* Ba2Y2S5 (Ima2, No. 46): HSE06 computed minimum direct band gap 2.900 eV
* PdNiGe2 (P21/m), at 12 GPa: r²SCAN distance from palladium to the furthest atom in its first coordination sphere 2.847 Å, ΔV/V -6.796 %
* Al2Te3 (I4_1md, No. 109): SevenNet-l3i5 (machine-learned potential) E_f -0.4 eV/atom [experimental value: Al2Te3 (phase not stated): formation enthalpy = -319 kJ/mol]
* MgPt4PdSb (P4/mmm, No. 123), (001) in-plane biaxial strain of +0.75%: MACE-MPA-0 (machine-learned potential) volume per atom 17 A^3/atom
* LiAu2 (Fd-3m, No. 227), lattice parameters set to LiPt2 values: PBEsol (remark: without LO-TO splitting) ω_max(Γ) 308 1/cm
* CoRuAg16 (C2/m, No. 12): HSE06 density of states within about 0.4 eV of the Fermi energy 0.261 states/eV per atom, degree of spin polarisation around E_F -11.07 %, highest spin moment of any atom 2.027 μB
* CdMgSeTe (Pmn2_1, No. 31), lattice parameters set to HgMgSeTe values: PET-OMat-S (machine-learned potential) bulk modulus B 37 GPa
* CdTiPt6 (P4/mmm, No. 123): PBEsol E_f -0.6 eV/atom
* AuCuBi2O2S2 (P-4m2, No. 115), lattice parameters set to AgCuBi2O2S2 values: rev-vdW-DF2 (remark: doubtful: the gap is so narrow that the bands may be inverted) m_h* (harmonic average over directions) 0.439 mₑ
* Sc3Co2Zn (P4/mmm, No. 123): r²SCAN bulk modulus B 91 GPa
* C2HgN2Se2 (P2_1/c, No. 14): vdW-DF3-opt2 volume per atom 21 A^3/atom
* CsKCa2As2 (P4mm): DD-RSH-CAM computed E_g 2.2 eV
* AlTi4Mo5 (P4/mmm, No. 123): PET-OMAD-S (machine-learned potential) lowest zone-center optical phonon frequency (negative if imaginary) 37.66 1/cm
* Cs4HfO4 (C2/m, No. 12): LDA (remark: doubtful: it includes the strain energy of another functional's geometry) E_f -2.1 eV/atom
* LuPt5 (P6/mmm): PET-OMat-S (machine-learned potential) E_f -0.6 eV/atom
* SiAs (R3m): AFQMC atomisation energy per atom 3.949 eV/atom